monoclinic V₂PdSe₆ (space group C2/m) by PBEsol+DMFT => largest lasting moment of a d shell in the paramagnet 0.632 μB, largest instantaneous moment of a d shell 1.921 μB, mass enhancement of the quasiparticles 1.574
trigonal Pb₂FeC₆N₆ (space group P3̄) by PBEsol+DMFT => largest lasting moment of a d shell in the paramagnet 0.000 μB, largest instantaneous moment of a d shell 1.437 μB
hexagonal Fe₃C (space group P6₃22), -2.25% biaxial strain in the (0001) plane by PBEsol+DMFT => largest lasting moment of a d shell in the paramagnet 0.957 μB, largest instantaneous moment of a d shell 1.995 μB, mass enhancement of the quasiparticles 2.319
Nb2CoIrNi8 (space group P-4m2) by PBEsol+DMFT => largest lasting moment of a d shell in the paramagnet 1.406 μB, largest instantaneous moment of a d shell 1.778 μB, mass enhancement of the quasiparticles 2.862
hexagonal SnSiMn₆Ge₄ (space group P6/mmm) by PBEsol+DMFT => largest lasting moment of a d shell in the paramagnet 1.733 μB, largest instantaneous moment of a d shell 2.492 μB
trigonal TiHf₂SiC₄ (space group P3m1), P3m1 order with 20% unlike pairs by PBEsol+DMFT => largest lasting moment of a d shell in the paramagnet 0.000 μB, largest instantaneous moment of a d shell 1.462 μB
monoclinic Hg₂Mn₂SeTe₃ (space group Cm) by PBEsol+DMFT => largest lasting moment of a d shell in the paramagnet 4.407 μB, largest instantaneous moment of a d shell 4.455 μB
full-Heusler Co₂MnGe, -2% biaxial strain in the (111) plane by PBEsol+DMFT => largest lasting moment of a d shell in the paramagnet 3.311 μB, largest instantaneous moment of a d shell 3.507 μB